Simulation summary

## gas-phase dissociative electron attachment e⁻ + Te(NH2)(NEtMe) → Te(NEtMe) + NH2⁻
r2SCAN-D4//ωB97X-D3(BJ) results
remark: not checked against measurements
thermodynamic threshold energy at 0 K: 1.46 eV